{"compound": "wurtzite aluminium nitride", "space_group": "P63mc, no. 186", "system": "zinc–carbon defect pair (ZnAl–CN), charge -1, spin 1/2, about C3v symmetry, nucleus: Al with 4 N at 1.86 to 1.90 Å, 4.89 Å from the atom with the most spin, mean of 3 alike", "method": "DD-PBE0 on HSE06 geometries", "quadrupole coupling eQVzz/h of ²⁷Al [MHz]": -1.75, "net spin on the atom (in its Voronoi cell) [electrons]": 0.004}